- amorphous La0.7Sr0.3O1.35 on GaN: dielectric-dependent PBE0 (remark: a learned potential made the glass) computed insulator gap 4.76 eV